Calculated properties

At the rev-vdW-DF2 level, F substituting for S beside an empty S site in the other S sublayer of an unsupported 2H-WS$_2$ monolayer (remark: the same atoms are lower as another defect; not checked against measurements) shows a neutral formation energy with elemental references F$_2$ gas and α-sulfur of 2.67 eV.

According to r2SCAN+rVV10, a neutral Ga atom on Si's site in −3.0% biaxially strained Si(001)-2×1 with H termination (2.22 nm² cell) (remark: this method missed its lab check) has an E$_{seg}$ (9th → 6th atomic layer), negative when favorable of 0.01 eV and a segregation energy from the ninth atomic layer to the top atomic layer, with that site's H gone to the gas as ½ H2 (negative if favourable) of -0.03 eV.